{"formula": "clean InAs(111)B-2×2", "case": "reaction AsH3(g) → AsH2* + H* (dissociative adsorption) at two atoms of one trimer (bare As and bare As), 1.92 nm² cell", "xc": "r2SCAN+rVV10", "d(As–As) at the TS (bond formed) [Å]": 2.93, "TS distance between the H and As atoms that become bonded [Å]": 1.53, "d(As–H) at the TS (bond cleaved) [Å]": 2.50, "lower bound on the imaginary frequency of the transition state [cm⁻¹]": 399}
{"formula": "one Pb atom on free-standing pristine monolayer 1T-PtS2", "case": "where it lands", "xc": "r2SCAN+rVV10", "Bader effective charge of Pb, positive for electron loss [e]": 0.90, "distance of closest approach between Pb and S atoms [Å]": 2.74}
{"formula": "I elimination from adsorbed SiH2I2 to adsorbed SiH2I on Si-terminated PtSi(011) (lattice axes b < a < c) carrying 17.7 Pt/nm²", "case": "1.58 nm² cell", "xc": "RPBE//rev-vdW-DF2", "remark": "an adsorbed state may be short-lived; it may split as it lands; the saddle is mainly another motion than the bond's breaking; further bonds break past the saddle", "transition-state energy relative to the adsorbed reactant [eV]": 0.14}
{"formula": "amorphous ternary oxide containing indium and gallium in a mole ratio of 2 to 1", "case": "In atom (bonded to 5 O; to 6 O without the defect; 3.89 Å from the defect) at an O vacancy holding two H (charge +2; as one H on metal and a hydroxyl; the missing O was bonded to 2 In and 2 Ga; nearest metals Ga at 1.8 Å, Ga at 1.9 Å, In at 2.7 Å, In at 3.2 Å and Ga at 3.5 Å)", "xc": "r²SCAN", "remark": "such values missed their lab check, which had only other elements; a learned potential made the glass; includes a lasting rearrangement of the glass", "¹¹⁵In nuclear quadrupole coupling constant (C_Q) [MHz]": 149, "asymmetry parameter of the nuclear quadrupole interaction": 0.51}
{"formula": "Rh(CH2CHCH2)(CO)2(ads) → Rh(CH2CHCH)(CO)2(ads) + H(ads) on Rh(211) at a H precoverage of 11.2 nm⁻²", "case": "1.07 nm² cell", "xc": "r2SCAN+rVV10//rev-vdW-DF2", "remark": "the same calculation in rev-vdW-DF2 missed its lab check on clean surfaces' barriers; the layer rearranges into a higher form than its reference, and a lower one may exist; the slab's lower magnetic state isn't used; it binds differently on the clean surface", "transition-state destabilization relative to the clean surface, both energies referenced to the gas (positive = less stable) [eV]": 1.17}
{"formula": "HfZrO4", "sg": "Pc", "case": "oxygen-site vacancy complexed with silicon incorporated on the hafnium sublattice (V_{O}–Si_{Hf}), on the O site with 2 Hf + 1 Zr neighbours at a mean 2.11 Å, net spin 1 μB at charge +1 and 0 μB at charge 0, in a metastable form at charge +1", "xc": "HISS", "remark": "it has rearranged away from the named sites; one charge is never the lowest (negative U); such values missed their lab check", "vertical emission energy for radiative capture of an electron by the defect in charge state +1 [eV]": 1.46, "vertical optical transition energy for electron ionization at q = 0 [eV]": 4.63}
{"formula": "(001)-oriented monoclinic HfO2 after surface hydroxylation (7.6 × 10¹⁴ OH/cm² in bridging sites)", "case": "surface Hf atom (bonded to 6 O, and to F of the adsorbate; 1.2 Å below the adsorbate-free surface's top heavy atom) beside intact adsorbed SiF4, coverage 0.95 per nm²", "xc": "PBEsol ΔSCF on r2SCAN+rVV10 geometries", "remark": "its lab check passed, but had no case like this; less sure for a transition metal in a compound", "Hf 4f7/2 binding energy shift relative to the substrate peak [eV]": 0.35}
{"formula": "amorphous ternary oxide containing indium and zinc in a mole ratio of 5 to 1", "case": "In atom (bonded to 6 O; 2.81 Å from the defect) at interstitial H (charge +1; as a hydroxyl; nearest metals Zn at 2.4 Å, In at 2.6 Å, Zn at 2.7 Å, In at 2.7 Å and In at 2.8 Å)", "xc": "r²SCAN", "remark": "not checked against measurements; a learned potential made the glass; without the cell's charged background, about 0.2 eV higher per unit of positive charge; with the core hole its sign may differ", "initial-state In 1s core-level binding energy shift relative to the In average in the defect-free film [eV]": 0.32, "initial-state contribution to the In 1s binding energy shift, referenced to the same atom with no defect present [eV]": 0.34}
{"formula": "formation of Co(CH2CHCH)(CO)3* and H* from Co(CH2CHCH2)(CO)3* on the Co/Si-terminated CoSi(100) slab with I preadsorbed at an areal density of 5.1 nm⁻²", "case": "1.56 nm² cell", "xc": "optB88-vdW//rev-vdW-DF2", "remark": "the same calculation in rev-vdW-DF2 missed its lab check on clean surfaces' barriers; it binds differently on the clean surface", "transition-state destabilization relative to the clean surface, both energies referenced to the gas (positive = less stable) [eV]": 2.80}
{"formula": "gas-phase ion-pair formation e⁻ + SbCl3(NMe3) → SbCl2(NMe3)⁺ + Cl⁻ + e⁻", "xc": "r2SCAN-D4//ωB97X-D3(BJ)", "remark": "not checked against measurements", "thermochemical threshold E_th(0 K) [eV]": 5.98}
{"formula": "CH2CH2CH2CH2CH2 ring adsorbed on Ir(100)", "xc": "detailed balance with unit sticking on rev-vdW-DF2", "remark": "this method missed its lab check on binding energies", "log10 k_des(200 °C) in s⁻¹": 8.7, "log10 k_des(300 °C) in s⁻¹": 10.0, "log10 k_des(400 °C) in s⁻¹": 10.9}
{"formula": "amorphous ternary oxide containing indium and gallium in a mole ratio of 1 to 1", "case": "16 O atoms (those within 4 Å of the defect) at an O vacancy with one H 3.0 Å away (charge +1; as H on metal; the missing O was bonded to 2 In and 2 Ga; the metals nearest to the vacant site are In at 2.2 Å, Ga at 2.4 Å, Ga at 2.4 Å, In at 2.8 Å and Ga at 3.4 Å)", "xc": "r²SCAN", "remark": "not checked against measurements; a learned potential made the glass; without the cell's charged background, about 0.2 eV higher per unit of positive charge", "site-averaged initial-state O 1s CLBE shift relative to the same sites without the defect [eV]": -0.03}
{"formula": "polar orthorhombic (Pca21) HfO2 with La on 6.25% of the cation sites and Nb on 6.25% of the cation sites", "case": "(001) film at +2% biaxial strain, one quasi-random Hf28La2Nb2O64 cell, uniform polarization reversal through the tetragonal structure", "xc": "LDA", "remark": "not checked against measurements; the tetragonal structure is distorted", "energy of the switched state referenced to the as-built state, dopants staying on the same sites [meV per formula unit]": -5.3, "P_s = ΔP/2 along the c axis [μC cm⁻²]": 48.1}
{"formula": "V_O near the HfO2/InP(001) interface (In-terminated InP)", "case": "3.3 Å into the amorphous HfO2 from interface 1, the upper cation-terminated (001) face of InP against HfO2, at a site bonded to 4 Hf", "xc": "HSE", "remark": "one site in one model", "net spin moment, q = 0 [Bohr magnetons]": 0.00, "shortest distance between Hf atoms on opposite sides of the vacancy, charge state 0 [Å]": 3.13}
{"formula": "rock-salt MgO", "case": "nitrogen incorporated on the oxygen sublattice complexed with nitrogen incorporated on the oxygen sublattice (N_{O}–N_{O}), charge -1, spin 1/2, about D2h symmetry, nucleus: Mg with 1 N at 2.09 Å and 5 O at 2.12 to 2.14 Å, 2.09 Å from the atom with the most spin, mean of 4 alike", "xc": "HSE", "remark": "the isotropic part lacks core polarization", "principal value of A(²⁵Mg) with the lowest magnitude [MHz]": 1.95, "intermediate-magnitude principal value of the ²⁵Mg hyperfine tensor [MHz]": 2.20, "largest-magnitude ²⁵Mg A-tensor eigenvalue [MHz]": 2.38}
{"formula": "amorphous ternary oxide containing gallium and zinc in a mole ratio of 2 to 1", "case": "O atom (of a hydroxyl; neighbours Ga at 1.85 Å (which has 4 O), Ga at 1.87 Å (4 O); H at 1.053 Å; 1.05 Å from the defect) at interstitial H (charge +1; as a hydroxyl; nearest metals Ga at 2.2 Å, Ga at 2.4 Å, Ga at 2.6 Å, Ga at 3.1 Å and Zn at 3.3 Å)", "xc": "LAK on r2SCAN geometries", "remark": "such values missed their lab check; a learned potential made the glass", "C_Q(¹⁷O) [MHz]": 4.95, "asymmetry parameter of the nuclear quadrupole interaction": 0.51}
{"formula": "amorphous phase of In-Ga-Zn-O with 3:2:1 cation stoichiometry", "case": "O atom (bonded to 3 Ga; 2.89 Å from the defect) at an O vacancy holding one H (charge -1; as H on metal; the missing O was bonded to 2 In and 1 Ga; nearest metals In at 1.9 Å, In at 2.1 Å, Ga at 2.4 Å, Ga at 3.3 Å and Ga at 3.4 Å)", "xc": "r²SCAN", "remark": "such values missed their lab check; a learned potential made the glass; it may ionize in a larger cell; metals trap two of the electrons, and in HSE06 such forms are almost never as stable as charge +1", "C_Q(¹⁷O) [MHz]": 5.13, "asymmetry parameter of the nuclear quadrupole interaction": 0.31}
{"formula": "elementary step Al(CH3CH(CH2)CH3)(C5H5)* -> Al(CH3CH(CH2)CH3)* + C5H5* over Al-terminated NiAl(100)", "xc": "optB88-vdW//rev-vdW-DF2", "remark": "the same calculation in rev-vdW-DF2 missed its lab check; an adsorbate's ring lies on the surface, and has nearly left its metal; no saddle, as the path falls straight to the products", "E_a along the proposed path (from the adsorbed reactant) [eV]": 0.34}
{"formula": "amorphous phase of In-Ga-Zn-O with 2:1:3 cation stoichiometry", "case": "O atom (bonded to 2 In, 1 Ga and 1 Zn; to 1 In, 1 Ga and 1 Zn without the defect; 2.88 Å from the defect) at interstitial H (charge -1; as a hydroxyl; nearest metals Zn at 2.5 Å, Zn at 2.6 Å, Zn at 2.6 Å, Ga at 2.7 Å and In at 2.7 Å)", "xc": "r²SCAN", "remark": "not checked against measurements; a learned potential made the glass; it may ionize in a larger cell; metals trap two of the electrons, and in HSE06 such forms are almost never as stable as charge +1; without the cell's charged background, about 0.2 eV higher per unit of positive charge; with the core hole its sign may differ", "initial-state O 1s core-level binding energy shift relative to the O average in the defect-free film [eV]": 0.26, "initial-state contribution to the O 1s binding energy shift, referenced to the same atom with no defect present [eV]": 0.20}
{"formula": "amorphous Ga-Zn oxide (Ga:Zn = 1:5)", "case": "Ga atom (bonded to 4 O; 2.23 Å from the defect) at interstitial H (charge -1; as a hydroxyl; nearest metals Ga at 2.2 Å, Ga at 2.5 Å, Zn at 2.6 Å, Zn at 2.6 Å and Zn at 2.9 Å)", "xc": "LAK on r2SCAN geometries", "remark": "such values missed their lab check; a learned potential made the glass; it may ionize in a larger cell; metals trap two of the electrons, and in HSE06 such forms are almost never as stable as charge +1", "C_Q(⁷¹Ga) [MHz]": -12.7}
{"formula": "bare Mo(110)", "case": "band of the bend of CH bonded to two C and two Mo (mixed with the bend of CH bonded to two C and Mo; C-C stretch of CH bonded to two C and two Mo; the 6th highest in wavenumber of 7 such; 2 modes per cell) at the reacting site after the step RuCp2 → Ru(C5H5)* + C5H5*, 1.1 nm² cell", "xc": "rev-vdW-DF2", "remark": "not checked against measurements; the product may have lower forms", "I_IR per cell (E ⊥ surface) [km/mol]": 0.1}
{"formula": "gaseous As(iPr)Cl2", "case": "name: dichloro(isopropyl)arsine", "xc": "binary-encounter-Bethe (BEB) theory on G0W0 levels//ωB97X-D3(BJ)", "remark": "not checked against measurements", "incident electron energy at maximum ionization cross section [eV]": 68}
{"formula": "bare α-quartz SiO2(0001) closed by siloxane bridges", "case": "etch step (*O)2SiF2 + HCl(g) → (*O)SiClF2 + *OH (HCl breaking the Si-O back bond; once the site has reacted with 2 HF), 1.44 nm² cell", "xc": "HSE06-D3(BJ)//r2SCAN+rVV10 with a CCSD(T) cluster correction", "remark": "not checked against measurements", "initial-state adsorption energy E_ad (negative for binding) [eV]": -0.23, "energy of reaction (infinitely separated reactants to product) [eV]": 0.34}
{"formula": "Al2O3 on (0001) Al0.25Ga0.75N", "case": "Al atom (bonded to 3 N at 1.90 to 1.99 Å and 1 Ga at 2.72 Å; 1.8 Å from the defect's centre; 3.7 Å into the Al0.25Ga0.75N from the interface at the Ga face (0001) of Al0.25Ga0.75N) at an N vacancy (charge -1; 4.0 Å into the Al0.25Ga0.75N from the interface at the Ga face (0001) of Al0.25Ga0.75N) in a stack", "xc": "r2SCAN ΔSCF on HSE06 geometries", "remark": "atoms' shifts narrowly missed their lab check; one small model of the interface; the glass has partly ordered; the frozen core made Al's shifts 12% off in test molecules", "ΔBE(Al 2p) vs. the interior average of defect-free Al0.25Ga0.75N [eV]": -0.49}